With LDA, we obtain for lead replacing aluminum (Pb(Al)) (site 2 of 4) in Al4AsGa2Sb5 [P3m1] (sublattice concentration 1/16) (remark: doubtful: the moment doesn't fit the electron count, so bands are partly filled on this k-mesh) a calculated ε(lowest unoccupied) − ε(highest occupied) of 0.000 eV.
Calculations on Ge7SbSi16 [C2/m] (pair in the close arrangement) with PBEsol yield a calculated ε(lowest unoccupied) − ε(highest occupied) of 0.000 eV.
Calculations on In substituting for Hg (site 3 of 4) in Hg4Zn3Se2Te5 [Cm] (1 in 12) with HSE06 yield a calculated ε(lowest unoccupied) − ε(highest occupied) of 0.000 eV.
Calculations on neutral hydrogen at an interstitial site (H(i)) in Sb4Se3 [R-3m] (28-atom simulation cell) with HSE06+D3(BJ) yield a calculated ε(lowest unoccupied) − ε(highest occupied) of 0.000 eV.
With PBEsol, we obtain for As5In8P3 [P3m1] a calculated ε(lowest unoccupied) − ε(highest occupied) of 0.000 eV.
Calculations on a neutral sulfur vacancy defect (Vac(S)) (site 2 of 4) in Pt3S8Ti [P-3m1] (48-atom simulation cell) with MS0 yield a calculated ε(lowest unoccupied) − ε(highest occupied) of 0.052 eV.
With DD-r²SCANH, we obtain for tellurium replacing scandium (Te(Sc)) in wolframite-type scandium tantalate (sublattice concentration 1/8) a calculated ε(lowest unoccupied) − ε(highest occupied) of 2.625 eV, a total magnetic moment per cell of 1 Bohr magnetons and a maximum atom-resolved spin moment of 0.269 Bohr magnetons.
With r2SCAN, we obtain for As3In8N3P2 [Pm] a calculated ε(lowest unoccupied) − ε(highest occupied) of 0.000 eV.
Calculations on As substituting for P in CaAuP [P63/mmc] (1 in 8) with PBEsol yield a calculated ε(lowest unoccupied) − ε(highest occupied) of 0.000 eV.
Calculations on Bi substituting for Al in Al6Ge5 [R-3c] (8.33% Bi) with HSE06 yield a calculated ε(lowest unoccupied) − ε(highest occupied) of 0.079 eV.
Calculations on gallium replacing mercury (Ga(Hg)) in mercuric selenide [P42/mnm] (sublattice concentration 1/16) with PBEsol yield a calculated ε(lowest unoccupied) − ε(highest occupied) of 0.000 eV.
With r²SCAN+rVV10, we obtain for rhodium replacing tellurium (Rh(Te)) in InSiTe3 [P-31m] (sublattice concentration 1/18) a calculated ε(lowest unoccupied) − ε(highest occupied) of 0.110 eV.